{"compound": "SrCu2O3", "space_group": "Cmmm", "system": "N substituting for O (3-fold site), 16.7% N", "method": "DFT-LDA", "remark": "doubtful", "mean density of states in a window of roughly ±0.4 eV centred on EF [states/eV per atom]": 0.352}
{"compound": "TaNbP2O10", "space_group": "P4mm", "method": "GGA-PBE", "remark": "doubtful", "hole effective mass (harmonic mean over directions) [m_0]": 2.027}
{"compound": "WTa2Al9", "space_group": "Fmmm", "method": "r²SCAN", "mean density of states in a window of roughly ±0.4 eV centred on EF [states/eV per atom]": 0.248}
{"compound": "HfSnS4", "system": "sheet", "method": "HSE", "computed electronic band gap [eV]": 1.2}
{"compound": "Hf2TiSi3C6", "space_group": "Cm", "method": "HSEsol", "computed electronic band gap [eV]": 1.9}
{"compound": "Al2In2PAs2Sb", "space_group": "Pmm2", "method": "GGA-PBE", "bulk modulus B0 [GPa]": 56}
{"compound": "Zr2SiGe(010) surface", "space_group": "P2_1/m", "system": "7.7 Å thick film", "method": "r²SCAN", "mean density of states in a window of roughly ±0.2 eV centred on EF [states/eV per atom]": 0.454}
{"compound": "VTaTe4", "space_group": "P2/m", "system": "sheet, 2 layers", "method": "PBE+D3(BJ)", "net spin moment [Bohr magnetons per atom]": 0.2}